Q: What does r²SCAN give for the point defect Pd(Y)⁰ in Pd₂PtSn₃Y₃ in P31m (cell size N_atoms = 27)?
A: The DOS near E_F (about ±0.4 eV) is 0.461 states/eV per atom.

Task: estimate the HSE06+D3(BJ) result for As₄Te₃ in R3̄m (remark: doubtful).
Answer: DOS near E_F (about ±0.4 eV) 0.172 states/eV per atom

Q: What does HSE06 give for the point defect Va(In)⁰ (site 2 of 3) in Bi₄In₅Sn₂ in P2/m (cell size N_atoms = 33) (remark: doubtful)?
A: The DOS near E_F (about ±0.4 eV) is 0.418 states/eV per atom.

Q: What does r²SCAN+rVV10 give for the point defect Fe(Mn) in CrMnPd₆ in P4/mmm (1 in every 4 substituted)?
A: The DOS near E_F (about ±0.4 eV) is 1.042 states/eV per atom, the spin polarization P close to the Fermi level is 19.72 %, the total magnetic moment per cell is 32.02 μB and the maximum local spin moment is 4.277 μB.

Task: estimate the r²SCAN+rVV10 result for Cr₅Ge₂Mn₃Si₂W₄ in Fmm2.
Answer: DOS near E_F (about ±0.4 eV) 0.629 states/eV per atom, spin polarization P close to the Fermi level -2.11 %, maximum local spin moment 2.662 μB and W₂Mn₄GeSi–W₂Cr₄GeSi mixing energy (P4/mmm endmembers as reference) 0.522 meV per atom

Task: estimate the HSE06 result for the point defect Va(O)⁰ (site 3 of 3) in Ag₂O₇P₂ in C2/m (cell size N_atoms = 33).
Answer: DOS near E_F (about ±0.4 eV) 0.202 states/eV per atom

Task: estimate the HSE06 result for the point defect Irᵢ⁰ in CuIrLa₂Mg₄ in Amm2 (cell size N_atoms = 24).
Answer: DOS near E_F (about ±0.4 eV) 0.450 states/eV per atom

Q: What does HISS give for the point defect Pd(Pt) (next to 10 Pt and 2 Ru) in Pt₈Ru in I4/mmm (1 in every 24 substituted)?
A: The DOS near E_F (about ±0.4 eV) is 0.869 states/eV per atom.